First-principles data

| Crystal | Symmetry | Theory | Result |
|---|---|---|---|
| HfZrCN | R3m | r2SCAN | interband imaginary permittivity ε″ at 0.5 eV 2.9; interband imaginary permittivity ε″ at 0.75 eV 1.1; interband imaginary permittivity ε″ at 1 eV 4.5; interband imaginary permittivity ε″ at 1.25 eV 2.3; interband imaginary permittivity ε″ at 1.5 eV 2.4; interband imaginary permittivity ε″ at 2 eV 3.0 |
| PuNi3-type YNi3 | - | r2SCAN | Ni–Ni nearest-neighbor distance 2.42 Å; Y–Ni nearest-neighbor distance 2.83 Å |
| triclinic C7H13N5 | P-1 | r2SCAN+rVV10 shifted to the HSE06 gap | RI (long-wavelength limit) 1.65; ε_inf 2.74; refractive index at a wavelength of 589 nm 1.67; long-wavelength birefringence 0.135; Δn at 589 nm 0.143; Abbe's number 58 |
| Ca2Ag7Zn | P-4m2 | r2SCAN | light transmittance τv of a 10 nm layer 43 %; spectral extent of optical hyperbolicity 0.00 eV; mean imaginary part of the interband dielectric function from 800 to 2500 nm 31 |
| rhombohedral BaAlF6 | R-3m | r2SCAN | average volume of barium atoms by Bader partitioning 22.5 Å^3; average volume of aluminum atoms by Bader partitioning 3.0 Å^3; average volume of fluorine atoms by Bader partitioning 13.8 Å^3 |
| Li2Ca3Al | P-3m1 | r2SCAN | optical dielectric constant (real part, 633 nm) -3.5; imaginary part of the dielectric constant at a wavelength of 633 nm 6.5 |
| tetragonal TaRu4Ga3 | I4/mmm | r2SCAN | computed Eg 0.00 eV |
| YRu4B4 | I41/acd | r2SCAN | (ρλ)_max (worst transport axis) 24.6 ×10⁻¹⁶ Ω m² |